Calculations on atomic oxygen on the Si-terminated (011) face of IrSi (axes b < a < c) (simulation cell of 1.57 nm² in the surface plane) with rev-vdW-DF2 (remark: not checked against measurements; the surface itself rearranges; at best metastable in rev-vdW-DF2; may be far too high, as forms that rebuild the surface were set aside) yield an adsorbate formation energy averaged over the layer, 12.7 nm⁻², with the chemical potential set by O$_{2}$(g) of -2.39 eV, an adsorbate formation energy averaged over the layer, 13.3 nm⁻², with the chemical potential set by O$_{2}$(g) of -2.39 eV and an adsorbate formation energy averaged over the layer, 15.3 nm⁻², with the chemical potential set by O$_{2}$(g) of -1.99 eV.